formula & symmetry & case & method & result \\
\hline
HfTiSe & P4/nmm & (001) surface & r2SCAN+rVV10 & specific surface energy 0.31 J/m^2 \\
hexagonal Al1 B2 N3 & No. 189 & - & HSE06+D3 & formation energy from the elements -1.06 eV atom⁻¹ \\
orthorhombic Bi1 I1 O2 Sr1 & No. 63 & - & DD-r2SCANH with spin-orbit coupling & lowest direct band-to-band transition energy minus band gap in DD-r2SCANH 0.17 eV \\
orthorhombic Cd3 Gd1 Lu2 & No. 63 & - & DFT (r2SCAN) & average volume per atom 25.7 Å3/atom \\